Calculated properties

rock-salt scandium monosulfide (Fm-3m), +4.5% biaxial strain in the (111) plane by DFT (r2SCAN) -> density of states within about 0.2 eV of the Fermi energy 0.519 states/eV per atom, average Fermi velocity 7.126 10⁵ m/s, strain energy 32.91 meV atom⁻¹, average of the two in-plane principal stresses (tension taken as positive) 6.670 GPa
TiWGe (P-62m), at 12 GPa by LDA (VWN) -> density of states within about 0.2 eV of the Fermi energy 0.864 states/eV per atom
Cu5NiSn2 (Amm2), -3% biaxial strain in the (010) plane by DFT-LDA -> density of states within about 0.2 eV of the Fermi energy 0.385 states/eV per atom, average of the two in-plane principal stresses (tension taken as positive) -5.682 GPa
WC-type vanadium nitride by BLYP (remark: doubtful) -> density of states within about 0.2 eV of the Fermi energy 0.169 states/eV per atom
In2CuP (Cmcm) by PBEsol+D3(BJ) (remark: doubtful) -> density of states within about 0.2 eV of the Fermi energy 0.289 states/eV per atom
Ge2SiC (Pmm2), -1% uniaxial strain along [010] by DFT (PBE) -> density of states within about 0.2 eV of the Fermi energy 0.234 states/eV per atom, average Fermi velocity 9.145 10⁵ m/s, strain energy 0.862 meV atom⁻¹, applied uniaxial stress (σ > 0 for tension) -1.536 GPa
W3Cu (Cmmm), at 4.5 GPa by DFT (PBEsol) -> density of states within about 0.2 eV of the Fermi energy 0.591 states/eV per atom, average Fermi velocity 5.296 10⁵ m/s
AuNi3 (R-3m) by WC -> density of states within about 0.2 eV of the Fermi energy 1.458 states/eV per atom, average Fermi velocity 2.355 10⁵ m/s, spin polarization P close to the Fermi level -74.32 %, maximum atom-resolved spin moment 0.695 Bohr magnetons
3R-niobium disulfide, +1.5% shear strain between [0001] and [11-20] by DFT-LDA -> density of states within about 0.2 eV of the Fermi energy 0.842 states/eV per atom, average Fermi velocity 2.641 10⁵ m/s, strain energy 0.145 meV atom⁻¹, τ 0.176 GPa
Mn4GaAlB4 (Cmmm), +2% biaxial strain in the (010) plane, other dimensions held by DFT (PBEsol) -> density of states within about 0.2 eV of the Fermi energy 0.628 states/eV per atom, spin polarization P close to the Fermi level 42.85 %, maximum atom-resolved spin moment 0.450 Bohr magnetons, average of the two in-plane principal stresses (tension taken as positive) 10.65 GPa
Nb (niobium), at 12 GPa by DFT (PBEsol) -> density of states within about 0.2 eV of the Fermi energy 1.384 states/eV per atom, average Fermi velocity 6.055 10⁵ m/s, melting temperature 3125 K [measured: Nb (Im-3m) at ambient pressure: melting point = 2468 °C (annealed)]
ReMoS2Se2 (P-6m2) by DFT (PBE) -> density of states within about 0.2 eV of the Fermi energy 0.462 states/eV per atom, spin polarization P close to the Fermi level 12.08 %, maximum atom-resolved spin moment 0.360 Bohr magnetons
L12 Pt3Al, +1.6% biaxial strain in the (001) plane by revPBE -> density of states within about 0.2 eV of the Fermi energy 0.727 states/eV per atom, average Fermi velocity 3.622 10⁵ m/s, strain energy 6.878 meV atom⁻¹, average of the two in-plane principal stresses (tension taken as positive) 4.220 GPa
ordered Hf0.5Ti0.5B (P2_1/m), -0.5% biaxial strain in the (001) plane by DFT-LDA -> density of states within about 0.2 eV of the Fermi energy 0.516 states/eV per atom, strain energy 0.831 meV atom⁻¹, average of the two in-plane principal stresses (tension taken as positive) -2.454 GPa
MnWC2 (Amm2) by revPBE -> density of states within about 0.2 eV of the Fermi energy 0.441 states/eV per atom, average Fermi velocity 3.887 10⁵ m/s
Ga2NP (P3m1) by DFT (r2SCAN) -> density of states within about 0.2 eV of the Fermi energy 0.062 states/eV per atom